Relaxed structures from a DFT study of these cases:
- C on O's site with added H near the interface of amorphous SiO2 on β-Ga2O3(-201)
- C on O's site near the interface of amorphous SiO2 on β-Ga2O3(-201)

They can include metastable forms and reference structures, such as a clean host or a free molecule. Learned potentials proposed many of the starting structures, and made any amorphous part.

A periodic cell (CGa60HO155Si33, charge +7), relaxed in r2SCAN:
250
Lattice="10.5862 0 0 0.3246 10.5813 0 0 0 27.0751" pbc="T T T"
Ga 4.067 6.8 0.223
Ga 8.028 0.51 0.395
Ga 6.223 8.867 0.421
Ga 10.348 2.752 0.571
Ga 1.727 4.694 0.587
O 3.522 5.038 0.623
O 9.799 1.004 0.902
O 5.765 7.165 0.92
O 7.943 9.297 0.859
Ga 4.836 3.808 0.957
O 8.989 6.446 1.074
O 2.09 0.326 1.256
O 4.151 2.226 1.335
O 1.449 3.041 1.286
O 6.442 4.484 1.313
O 3.003 7.905 1.286
O 10.744 8.806 1.259
O 6.992 1.62 1.415
O 5.184 10.045 1.363
O 9.164 3.713 1.58
O 0.891 5.866 1.673
Ga 8.962 8.32 2.201
Ga 3.579 9.518 2.224
Ga 5.409 1.104 2.341
Ga 6.627 6.098 2.318
Ga 0.475 10.555 2.295
Ga 2.527 2.015 2.43
Ga 7.538 3.186 2.39
Ga 1.424 7.489 2.356
Ga 9.736 5.327 2.484
O 7.371 7.689 3.113
O 9.5 9.932 3.243
O 1.79 9.225 3.255
O 3.667 0.753 3.43
O 0.879 1.385 3.37
O 5.915 2.748 3.43
O 10.118 7.157 3.37
O 7.934 5.006 3.453
O 5.183 5.632 3.55
O 3.041 3.534 3.642
O 4.549 8.523 3.575
O 6.378 0.028 3.681
O 2.355 6.472 3.732
O 8.585 2.218 3.773
O 0.147 4.313 3.765
Ga 6.291 8.88 4.001
Ga 8.061 0.53 4.147
Ga 10.319 2.58 4.14
Ga 4.785 3.909 4.173
Ga 1.827 4.791 4.201
Ga 4.044 6.907 4.189
Ga 1.714 9.305 5.11
Ga 10.046 7.142 5.205
Ga 3.681 0.918 5.28
Ga 7.829 4.924 5.313
O 1.123 7.693 5.849
O 3.348 9.823 5.819
O 9.507 5.508 5.924
O 6.153 8.956 5.91
O 0.542 10.467 5.919
O 8.891 8.33 5.994
O 8.022 0.592 6.087
O 5.303 1.391 6.118
O 2.461 2.041 6.13
O 10.284 2.705 6.057
O 4.587 4.144 6.069
O 1.757 4.857 6.097
O 6.707 6.182 6.075
O 3.939 6.962 6.053
O 7.358 3.349 6.252
Ga 6.582 10.568 6.848
Ga 0.891 1.378 6.915
Ga 9.588 9.857 6.896
Ga 2.169 6.592 7.009
Ga 7.377 7.704 6.996
Ga 4.369 8.703 6.956
Ga 8.677 2.321 7.066
Ga 10.622 4.492 7.108
Ga 5.142 5.786 7.144
Ga 5.69 2.988 7.164
Ga 2.894 3.613 7.195
O 9.752 1.003 7.984
O 5.6 7.523 8.011
O 7.781 9.527 7.962
O 3.364 5.373 8.071
O 2.898 8.056 8.127
O 5.013 10.18 8.091
O 1.203 3.268 8.182
O 0.666 6.013 8.212
O 4.148 2.611 8.308
O 9.18 3.827 8.298
O 10.539 8.88 8.315
O 1.766 0.412 8.399
O 6.088 4.555 8.354
O 8.32 6.696 8.391
O 7.052 1.862 8.687
Ga 3.58 0.915 8.821
Ga 7.822 4.95 8.822
Ga 1.723 9.203 8.82
Ga 10.021 7.186 8.893
Ga 10.33 0.6 9.66
Ga 5.263 7.983 9.767
Ga 7.723 9.702 9.762
C 6.903 1.64 9.932
Ga 3.057 5.712 9.866
Ga 0.816 3.552 9.994
H 5.07 3.662 10.077
O 6.264 0.565 10.325
O 4.723 6.312 10.352
O 6.976 8.215 10.465
O 9.25 10.335 10.478
O 2.502 4.104 10.596
O 1.216 9.669 10.617
O 3.296 1.2 10.665
O 0.463 1.885 10.694
O 1.992 7.013 10.699
O 4.178 9.138 10.658
O 7.702 5.203 10.803
O 9.847 7.367 10.781
O 7.365 2.406 10.858
O 5.084 3.717 11.064
O 10.416 4.682 11.18
Ga 5.885 5.355 11.373
Ga 3.46 2.804 11.639
Ga 8.061 7.174 11.627
Ga 2.741 8.476 11.719
Ga 10.228 9.24 11.737
Ga 0.664 6.287 11.818
Ga 4.542 10.575 11.985
Ga 1.399 0.87 12.08
Ga 8.82 4.371 12.226
Ga 6.468 2.118 12.572
O 6.372 6.567 12.61
O 8.64 8.753 12.565
O 4.737 1.698 12.697
O 2.86 10.108 12.69
O 10.366 0.249 12.777
O 2.037 2.48 12.885
O 3.698 7.354 12.915
O 0.681 7.959 12.957
O 1.753 5.383 13.141
O 8.902 6.073 13.09
O 5.687 9.527 13.076
O 9.744 3.098 13.297
O 7.001 3.748 13.343
O 7.537 0.849 13.443
Ga 7.431 9.624 13.579
Ga 9.3 1.35 13.72
Ga 0.966 3.766 13.678
Ga 5.395 7.773 13.678
Ga 2.982 6.447 14.302
Si 8.284 6.708 14.541
O 7.198 7.955 14.533
Si 0.401 8.057 14.591
Si 6.876 4.011 15.025
O 0.77 9.548 15.019
O 9.595 7.459 15.14
O 7.681 5.399 15.291
O 1.458 6.999 15.286
O 4.513 7.367 15.305
O 0.576 4.306 15.378
O 5.318 4.184 15.481
O 9.263 0.699 15.579
O 7.487 2.655 15.676
O 2.954 5.307 15.915
Si 1.271 5.513 16.143
Si 0.145 0.004 16.232
O 1.132 1.256 16.386
O 3.144 2.895 16.417
Si 4.069 4.193 16.547
Si 8.008 1.383 16.553
Si 4.674 8.07 16.805
O 6.866 0.309 16.898
O 3.722 9.389 16.9
O 6.228 8.5 17.035
Si 2.117 2.106 17.406
O 0.613 5.915 17.491
O 0.353 9.664 17.51
O 8.898 1.792 17.797
O 4.157 7.097 17.988
Si 6.678 9.736 18.01
O 4.449 4.575 18.055
O 3.094 1.158 18.228
O 8.118 4.214 18.289
O 1.309 3.074 18.409
Si 3.728 10.177 18.356
O 5.298 10.082 18.825
Si 4.808 5.941 18.933
O 6.402 6.172 18.873
Si 8.469 2.802 19.005
Si 10.645 6.335 18.98
O 9.041 6.518 18.977
Si 0.872 9.31 19.04
O 7.911 9.435 19.006
O 2.453 9.62 19.197
Si 7.813 5.501 19.25
O 0.729 7.738 19.327
O 7.086 2.231 19.616
Si 0.662 3.513 19.868
O 0.547 5.13 19.917
O 10.386 10.164 19.9
O 9.758 2.873 19.965
Si 8.852 9.751 20.32
O 4.239 5.957 20.44
O 7.756 4.933 20.749
Si 6.81 1.574 21.089
O 1.545 3.051 21.115
O 7.829 0.337 21.162
O 5.276 1.077 21.209
O 9.074 8.496 21.319
O 3.206 10.386 21.834
Si 7.177 4.319 22.136
Si 4.327 5.642 22.065
O 7.233 2.701 22.166
Si 4.095 0.84 22.282
O 5.624 4.716 22.3
Si 2.305 3.362 22.518
O 2.979 4.839 22.501
O 0.873 8.83 22.582
O 3.477 2.272 22.676
Si 9.819 8.624 22.764
Si 2.149 9.778 22.948
O 4.552 6.965 23.015
O 8.118 4.927 23.284
O 9.19 9.942 23.49
O 4.785 0.214 23.628
O 9.413 7.284 23.579
O 1.219 0.507 23.665
O 1.253 3.132 23.774
Si 8.27 6.276 24.141
O 3.139 9.107 24.068
O 6.821 6.977 24.28
Si 0.724 1.778 24.483
Si 5.246 7.186 24.487
O 9.721 1.581 24.734
Si 4.373 9.922 24.75
Si 8.873 0.169 24.876
O 5.349 8.729 25.356
O 8.661 5.826 25.638
O 4.383 6.387 25.573
O 7.549 0.565 25.709
O 9.866 9.646 25.91
O 3.568 0.258 25.999
O 1.309 1.618 26.052
O 0.268 7.176 26.326
O 1.759 9.454 26.341
Si 2.103 0.31 26.667
O 10.702 4.55 26.663
Si 9.794 5.988 26.733
Si 0.353 8.751 26.661

A periodic cell (CGa60HO155Si33, charge +7), relaxed in r2SCAN:
250
Lattice="10.5862 0 0 0.3246 10.5813 0 0 0 27.0751" pbc="T T T"
Ga 4.033 6.775 0.197
Ga 8.091 0.378 0.297
Ga 6.173 8.817 0.344
Ga 10.303 2.748 0.565
Ga 1.699 4.654 0.562
O 3.486 5.013 0.581
O 7.913 9.207 0.767
O 9.796 0.987 0.884
O 5.726 7.122 0.907
Ga 4.773 3.797 0.979
O 8.99 6.431 1.039
O 2.068 0.276 1.237
O 10.785 8.743 1.187
O 4.12 2.184 1.287
O 1.419 3.004 1.263
O 6.406 4.428 1.287
O 2.979 7.878 1.26
O 5.2 9.991 1.413
O 9.095 3.725 1.52
O 0.851 5.847 1.609
O 7.136 1.317 1.661
Ga 8.976 8.197 2.075
Ga 3.567 9.452 2.241
Ga 0.554 10.482 2.221
Ga 5.291 1.079 2.342
Ga 6.563 6.06 2.308
Ga 2.469 1.997 2.44
Ga 7.513 3.264 2.444
Ga 1.412 7.434 2.355
Ga 9.726 5.298 2.487
O 7.368 7.644 3.041
O 9.51 9.844 3.046
O 1.777 9.18 3.249
Ga 8.014 0.591 3.292
O 10.1 7.112 3.338
O 3.624 0.726 3.421
O 0.835 1.34 3.354
O 5.858 2.701 3.358
O 7.878 4.994 3.448
O 5.145 5.562 3.542
O 3.017 3.479 3.647
O 4.54 8.433 3.552
O 8.556 2.238 3.74
O 0.14 4.234 3.706
O 2.341 6.387 3.682
O 6.695 10.546 3.867
Ga 6.28 8.724 4.002
Ga 10.286 2.522 4.199
Ga 4.762 3.841 4.237
Ga 1.788 4.737 4.239
Ga 4.002 6.838 4.216
Ga 1.631 9.299 5.128
Ga 9.964 7.16 5.193
Ga 3.494 0.952 5.297
Ga 7.735 4.979 5.359
Ga 6.402 0.214 5.828
O 1.068 7.662 5.784
O 3.281 9.824 5.785
O 9.448 5.509 5.87
O 8.801 8.37 5.914
O 6.066 9.026 5.882
O 0.48 10.466 5.936
O 8.103 0.72 6.045
O 6.631 6.302 6.04
O 5.122 1.46 6.06
O 2.3 2.074 6.125
O 10.2 2.744 6.067
O 4.511 4.164 6.078
O 1.684 4.869 6.105
O 3.886 6.982 6.055
O 7.22 3.37 6.177
Ga 0.747 1.4 6.94
Ga 9.466 9.897 6.895
Ga 2.079 6.618 7.044
Ga 4.301 8.737 6.955
Ga 8.546 2.348 7.051
Ga 10.512 4.518 7.147
Ga 7.324 7.804 7.056
Ga 2.794 3.662 7.209
Ga 5.088 5.839 7.154
Ga 5.613 3.015 7.262
O 7.75 9.52 7.915
O 9.665 1.063 8.007
O 5.517 7.628 8.034
O 3.293 5.424 8.081
O 2.791 8.122 8.054
O 1.121 3.322 8.23
O 9.042 3.854 8.242
O 0.562 6.053 8.172
O 4.648 10.278 8.169
O 4.003 2.64 8.278
O 6.029 4.63 8.301
O 10.456 8.884 8.292
O 8.247 6.692 8.387
H 5.58 10.436 8.373
O 1.589 0.459 8.463
O 6.867 1.974 8.58
Ga 1.618 9.197 8.845
Ga 7.733 4.965 8.903
Ga 9.932 7.206 8.911
Ga 3.31 1.087 8.958
Ga 10.314 0.689 9.665
Ga 7.782 9.726 9.7
C 6.703 1.684 9.826
Ga 3.114 5.651 9.919
Ga 5.306 7.919 9.866
O 6.175 0.527 10.129
Ga 0.857 3.571 10.078
O 4.798 6.218 10.34
O 7.025 8.252 10.452
O 9.256 10.394 10.487
O 2.568 4.053 10.629
O 1.221 9.622 10.639
O 2.019 6.965 10.703
O 4.19 9.092 10.695
O 3.191 1.242 10.782
O 0.451 1.914 10.754
O 7.061 2.465 10.763
O 9.833 7.383 10.794
O 7.677 5.17 10.855
O 10.409 4.71 11.184
Ga 5.86 5.303 11.509
Ga 8.059 7.22 11.675
Ga 2.721 8.444 11.739
Ga 10.237 9.282 11.749
Ga 3.504 2.837 11.833
Ga 0.659 6.295 11.829
O 5.04 3.823 12.023
Ga 4.536 10.494 12.035
Ga 1.437 0.883 12.125
Ga 8.833 4.407 12.306
Ga 6.296 2.332 12.598
O 6.429 6.637 12.598
O 8.661 8.805 12.587
O 2.842 10.058 12.719
O 10.378 0.268 12.792
O 4.711 1.516 12.779
O 3.751 7.326 12.91
O 2.041 2.467 12.988
O 0.718 7.964 12.956
O 8.949 6.122 13.129
O 5.713 9.484 13.098
O 1.746 5.372 13.152
O 9.804 3.116 13.317
O 7.496 0.949 13.402
O 7.217 3.765 13.448
Ga 7.443 9.71 13.573
Ga 9.265 1.384 13.678
Ga 0.979 3.763 13.745
Ga 5.453 7.764 13.72
Ga 3.022 6.399 14.262
Si 8.348 6.766 14.589
O 7.262 8.002 14.566
Si 0.474 8.075 14.596
O 0.854 9.564 15.017
Si 7 4.049 15.097
O 9.672 7.5 15.176
O 1.533 7.008 15.282
O 4.562 7.356 15.322
O 0.616 4.327 15.44
O 7.766 5.46 15.37
O 5.419 4.195 15.505
O 9.3 0.696 15.57
O 7.571 2.689 15.772
O 3.022 5.298 15.899
Si 0.193 0.022 16.213
Si 1.346 5.539 16.158
O 1.172 1.282 16.375
O 3.221 2.888 16.405
Si 4.144 4.189 16.532
Si 8.078 1.373 16.572
Si 4.72 8.069 16.807
O 6.919 0.314 16.914
O 3.77 9.391 16.907
O 6.271 8.5 17.059
Si 2.171 2.119 17.385
O 0.727 5.961 17.519
O 0.414 9.688 17.504
O 8.976 1.744 17.829
O 4.205 7.099 17.997
Si 6.722 9.744 18.015
O 4.495 4.569 18.051
O 3.123 1.163 18.228
O 8.19 4.19 18.287
O 1.372 3.101 18.391
Si 3.774 10.186 18.354
O 5.343 10.104 18.832
Si 4.863 5.933 18.916
O 6.461 6.151 18.859
Si 8.547 2.782 19.007
Si 10.711 6.349 18.989
O 9.103 6.502 18.969
Si 0.924 9.328 19.031
O 7.952 9.438 19.019
Si 7.875 5.485 19.232
O 2.505 9.625 19.207
O 0.762 7.763 19.356
O 7.16 2.222 19.629
Si 0.731 3.524 19.851
O 0.61 5.14 19.93
O 10.44 10.179 19.902
O 9.831 2.878 19.973
Si 8.91 9.751 20.313
O 4.298 5.948 20.429
O 7.807 4.925 20.737
Si 6.88 1.562 21.095
O 1.623 3.044 21.091
O 7.895 0.324 21.184
O 5.349 1.058 21.228
O 9.14 8.485 21.306
O 3.286 10.357 21.846
Si 4.38 5.631 22.043
Si 7.227 4.31 22.117
O 7.288 2.694 22.175
Si 4.163 0.825 22.29
O 5.676 4.711 22.299
Si 2.37 3.349 22.495
O 3.038 4.827 22.497
O 0.944 8.795 22.594
O 3.535 2.253 22.678
Si 9.884 8.602 22.743
Si 2.219 9.751 22.945
O 4.592 6.959 22.998
O 8.159 4.93 23.268
O 9.267 9.927 23.474
O 9.449 7.282 23.579
O 4.843 0.211 23.658
O 1.279 0.48 23.657
O 1.313 3.118 23.751
Si 8.297 6.275 24.122
O 3.212 9.086 24.077
O 6.849 6.987 24.273
Si 0.787 1.765 24.454
Si 5.271 7.165 24.47
O 9.778 1.583 24.699
Si 8.921 0.186 24.828
Si 4.426 9.917 24.769
O 5.398 8.722 25.411
O 7.585 0.607 25.65
O 8.656 5.811 25.623
O 4.384 6.388 25.55
O 9.866 9.673 25.93
O 3.609 0.225 26.034
O 1.358 1.597 26.025
O 0.265 7.151 26.249
O 1.773 9.434 26.272
Si 2.118 0.282 26.642
O 10.686 4.511 26.627
Si 0.377 8.719 26.601
Si 9.803 5.964 26.701

A periodic cell (CGa60HO155Si33, charge +7), relaxed in r2SCAN:
250
Lattice="10.5862 0 0 0.3246 10.5813 0 0 0 27.0751" pbc="T T T"
Ga 8.075 0.522 0.308
Ga 4.145 6.78 0.3
Ga 10.37 2.823 0.514
Ga 1.832 4.719 0.605
O 9.826 1.072 0.815
O 8.114 9.337 0.845
O 3.574 5.116 0.887
O 5.871 7.102 0.882
O 9.062 6.5 1.009
O 2.091 0.327 1.184
O 1.474 3.036 1.185
Ga 6.433 8.784 1.178
O 10.826 8.843 1.203
O 7.01 1.592 1.328
O 3.071 7.961 1.307
O 4.157 2.35 1.44
O 6.37 4.456 1.436
O 5.175 10.053 1.384
O 9.175 3.813 1.48
O 0.903 5.93 1.618
Ga 0.217 0.032 2.212
Ga 5.386 1.127 2.196
Ga 7.556 3.18 2.174
Ga 4.608 4.069 2.191
Ga 9.109 8.39 2.196
Ga 6.673 6.095 2.323
Ga 3.575 9.561 2.306
Ga 2.507 2.038 2.402
Ga 1.519 7.507 2.36
Ga 9.782 5.396 2.47
O 7.274 7.947 2.92
O 9.596 9.989 3.197
O 0.852 1.449 3.317
O 5.846 2.841 3.312
O 1.792 9.254 3.266
O 3.561 0.695 3.385
O 8.051 5.274 3.405
O 5.186 5.595 3.419
O 10.149 7.231 3.36
O 3.111 3.583 3.463
O 6.388 0.084 3.55
O 8.575 2.274 3.595
O 4.586 8.501 3.603
O 0.2 4.345 3.714
O 2.379 6.483 3.74
Ga 8.088 0.565 3.991
Ga 10.289 2.639 4.129
Ga 6.255 9.005 4.144
Ga 1.919 4.76 4.179
Ga 4.106 6.839 4.185
Ga 5.704 3.017 5.08
Ga 1.684 9.327 5.133
Ga 3.477 0.913 5.219
Ga 7.873 5.174 5.236
Ga 10.078 7.213 5.21
O 5.157 1.396 5.82
O 7.343 3.512 5.827
O 3.325 9.809 5.815
O 7.994 0.633 5.885
O 9.546 5.59 5.901
O 1.131 7.72 5.87
O 0.532 10.511 5.949
O 10.176 2.747 6.024
O 8.875 8.393 5.958
O 6.137 9.113 5.991
O 2.337 2.087 6.079
O 1.782 4.856 6.068
O 6.7 6.336 6.053
O 3.958 6.96 6.055
O 4.711 4.032 6.335
Ga 9.509 9.975 6.791
Ga 6.226 0.258 6.935
Ga 8.444 2.369 6.928
Ga 0.805 1.447 7.022
Ga 2.187 6.61 7.026
Ga 7.355 7.843 7.037
Ga 4.36 8.781 7.022
Ga 10.572 4.474 7.072
Ga 5.152 5.839 7.13
Ga 2.857 3.616 7.155
O 9.623 1.065 7.934
O 6.856 1.829 7.928
Ga 5.575 3.105 7.897
O 7.783 9.621 7.943
O 5.571 7.586 8.043
O 3.352 5.382 8.075
O 2.847 8.127 8.114
O 5.031 10.312 8.116
O 1.125 3.27 8.164
O 9.024 3.849 8.182
O 0.657 5.984 8.159
O 1.814 0.426 8.342
O 10.524 8.863 8.336
O 3.919 2.608 8.441
O 8.338 6.775 8.386
O 6.129 4.751 8.468
Ga 7.869 5.065 8.921
Ga 10.059 7.103 8.931
Ga 1.725 9.316 8.894
Ga 3.509 0.888 8.951
H 10.021 9.392 9.15
Ga 9.483 1.224 9.752
Ga 5.247 7.9 9.847
Ga 7.647 9.728 9.757
Ga 3.088 5.605 9.895
Ga 0.894 3.488 10.037
O 9.44 9.98 10.148
O 4.741 6.214 10.373
O 6.965 8.225 10.456
O 6.789 0.777 10.601
C 7.74 1.642 10.612
O 0.414 1.795 10.551
O 2.567 3.997 10.613
O 1.994 6.859 10.711
O 4.179 9.101 10.689
O 1.349 9.455 10.723
O 3.262 1.14 10.789
O 7.69 5.221 10.847
O 9.85 7.277 10.796
O 10.395 4.59 11.177
O 7.616 2.605 11.431
Ga 5.838 5.258 11.462
Ga 8.035 7.153 11.667
Ga 2.707 8.403 11.704
Ga 10.277 9.155 11.714
Ga 3.487 2.764 11.797
O 5.112 3.669 11.801
Ga 0.657 6.18 11.831
Ga 1.366 0.756 11.939
Ga 4.461 10.491 12.164
Ga 8.773 4.282 12.282
O 8.613 8.803 12.485
O 10.251 0.246 12.632
O 6.382 6.578 12.584
Ga 6.212 2.337 12.836
O 1.932 2.385 12.839
O 2.777 10.021 12.764
O 4.617 1.529 12.939
O 3.701 7.292 12.902
O 0.66 7.876 12.958
O 8.891 6.034 13.144
O 5.686 9.449 13.106
O 1.741 5.285 13.164
O 9.748 3.049 13.36
O 7.435 0.884 13.557
O 7.094 3.803 13.597
Ga 7.428 9.64 13.586
Ga 9.229 1.312 13.69
Ga 0.945 3.665 13.716
Ga 5.41 7.713 13.686
Ga 2.979 6.361 14.259
O 7.237 7.947 14.528
Si 8.316 6.702 14.595
Si 0.426 8.026 14.584
O 0.785 9.536 14.964
Si 6.955 4.06 15.223
O 9.625 7.469 15.174
O 1.483 6.963 15.274
O 4.517 7.299 15.294
O 0.589 4.254 15.415
O 7.741 5.462 15.476
O 9.264 0.659 15.573
O 5.374 4.199 15.624
O 7.517 2.676 15.857
O 2.963 5.264 15.922
Si 1.284 5.483 16.134
Si 0.472 10.55 16.191
O 1.132 1.22 16.365
O 3.162 2.846 16.412
Si 8.03 1.324 16.573
Si 4.06 4.158 16.581
Si 4.661 8.024 16.771
O 6.866 0.263 16.888
O 3.711 9.348 16.867
O 6.213 8.452 17.011
Si 2.11 2.068 17.381
O 0.627 5.909 17.478
O 0.357 9.613 17.465
O 8.931 1.667 17.84
O 4.146 7.063 17.969
Si 6.659 9.69 17.973
O 4.362 4.521 18.115
O 3.061 1.113 18.229
O 8.171 4.158 18.253
Si 3.71 10.132 18.321
O 1.29 3.045 18.374
O 6.394 6.087 18.793
O 5.28 10.039 18.795
Si 4.795 5.904 18.901
Si 10.629 6.308 18.949
O 9.023 6.487 18.938
Si 8.493 2.743 18.976
Si 0.857 9.269 18.996
O 7.885 9.376 18.974
Si 7.813 5.448 19.188
O 2.439 9.559 19.162
O 0.698 7.708 19.33
O 7.079 2.222 19.568
Si 0.645 3.487 19.824
O 0.515 5.1 19.893
O 10.366 10.121 19.862
O 9.752 2.834 19.971
Si 8.83 9.709 20.267
O 4.268 5.955 20.421
O 7.727 4.898 20.697
Si 6.789 1.541 21.017
O 7.8 0.301 21.108
O 5.245 1.065 21.098
O 1.533 3.032 21.069
O 9.024 8.458 21.279
O 3.16 10.399 21.706
Si 4.329 5.595 22.015
O 7.193 2.655 22.122
Si 7.186 4.274 22.087
Si 4.05 0.844 22.158
O 5.633 4.68 22.291
O 2.966 4.835 22.445
Si 2.29 3.365 22.457
O 0.831 8.804 22.494
O 3.48 2.288 22.567
Si 9.781 8.59 22.71
Si 2.093 9.788 22.813
O 4.561 6.901 22.98
O 8.177 4.86 23.208
O 9.198 9.932 23.431
O 4.724 0.261 23.517
O 1.157 0.532 23.493
O 9.338 7.276 23.555
O 1.275 3.143 23.731
O 3.07 9.134 23.939
Si 8.283 6.178 24.125
O 6.774 6.705 24.342
Si 0.765 1.772 24.413
Si 5.232 7.137 24.461
Si 4.37 9.878 24.604
O 9.757 1.595 24.67
Si 8.928 0.179 24.798
O 5.389 8.691 24.962
O 7.599 0.586 25.618
O 8.755 5.719 25.593
O 4.28 6.48 25.587
O 3.637 0.135 25.937
O 1.407 1.553 25.928
O 9.931 9.692 25.855
O 0.287 7.204 26.233
O 1.811 9.42 26.257
Si 2.173 0.266 26.602
O 0.222 4.584 26.627
Si 0.398 8.76 26.612
Si 9.873 5.996 26.699
